First-principles data

| compound | symmetry | case | theory | remark | surface energy [J/m²] | experimental value |
|---|---|---|---|---|---|---|
| WGeSi(100) surface | I4mm | 6.6 Å film | PBE | - | 2.27 | - |
| Nb₂CTe(100) surface | Imm2 | 6.4 Å film | PET-OMAD-S (machine-learned potential) | - | 1.04 | - |
| LaAl₂Ge₂(11-20) surface | P-3m1 | 6.5 Å film | MACE-MPA-0 (machine-learned potential) | - | 0.82 | - |
| Mn₃Sn(0001) surface | P6₃/mmc | 4.2 Å film | PBEsol | - | 1.83 | - |
| RbLi2H3 | P-3m1 | (11-20) surface, 10.0 Å film | PBE | doubtful: the cells may differ in a second way, such as a distortion that only some of them made, so their differences needn't come from the stated change | -0.33 | - |
| Li2GaPTe | P4/mmm | (110) surface, 10.1 Å film | r2SCAN+D3(BJ) | doubtful: it includes the strain energy of another functional's geometry | 0.43 | - |
| Mn₂ZnAl(110) surface | P4/mmm | 7.7 Å film | revPBE | doubtful: it includes the strain energy of another functional's geometry | 1.85 | - |
| rock-salt ZrN(001) surface | Fm-3m | 4.6 Å film | PET-MAD-S 1.6 (machine-learned potential) | - | 1.63 | - |
| ScInN2 | P3m1 | (11-20) surface, 5.3 Å film | MACE-MPA-0+D3(BJ) (machine-learned potential) | - | 1.68 | - |
| Al₂Cu(001) surface | C2/m | 4.5 Å film | EAM (force field) | - | 1.11 | - |
| GaSe(11-20) surface | P6₃/mmc | 7.7 Å film | MACE-MPA-0 (machine-learned potential) | doubtful: the cells may differ in a second way, such as a distortion that only some of them made, so their differences needn't come from the stated change | 0.01 | - |
| GaAl4As5 | Imm2 | (100) surface, 6.0 Å film | PBE+D3 | doubtful: the cell isn't fully relaxed | 0.93 | - |
| WMo2 | Fmmm | (100) surface, 4.7 Å film | PBEsol | - | 3.96 | - |
| CoPt₃Ni₂(110) surface | P4/mmm | 7.5 Å film | EAM (force field) | - | 2.50 | - |
| Ti₂HgSn(110) surface | Pmmm | 7.3 Å film | LDA | doubtful: it includes the strain energy of another functional's geometry | 1.38 | - |
| Li₃As(11-20) surface | P6/mmm | 11.3 Å film | PBE+D3(BJ) | - | 0.78 | - |
| fcc Au(111) surface | - | 18.8 Å film | PET-MAD-S 1.6 (machine-learned potential) | - | 0.83 | Au (Fm-3m): mean surface energy 1.4 J/m² (solid-vapor) |
| BiCu | P63/mmc | (11-20) surface, 6.6 Å film | r²SCAN | - | 0.66 | - |
| CaFe₂P₂(101) surface | I4/mmm | 7.1 Å film | r²SCAN | doubtful: it includes the strain energy of another functional's geometry | 1.86 | - |
| RuIr(11-20) surface | P-6m2 | 4.1 Å film | PBE | doubtful: it includes the strain energy of another functional's geometry | 3.19 | - |
| zinc-blende AlAs(110) surface | - | 10.1 Å film | PBE+D3 | doubtful: it includes the strain energy of another functional's geometry | 0.90 | - |
| ordered Sn₀.₂₅Ge₀.₇₅Te(010) surface | Cm | 4.2 Å film | PBEsol | - | 0.28 | - |
| reidite (ZrSiO4) | I41/a | (001) surface, 10.5 Å film | MACE-MPA-0+D3(BJ) (machine-learned potential) | - | 1.20 | - |
| NbMo₂(0001) surface | P-3m1 | 14.0 Å film | revPBE | doubtful: it includes the strain energy of another functional's geometry | 2.96 | - |